Calculations on ScOsP (space group Pnma) with r2SCAN, from the optical spectrum yield an intraband plasma energy ħω_p of 1.81 eV.

Calculations on Cu2CaGe2 (space group I4/mmm, tetragonal) with r2SCAN, from the optical spectrum yield an intraband plasma energy ħω_p of 5.99 eV.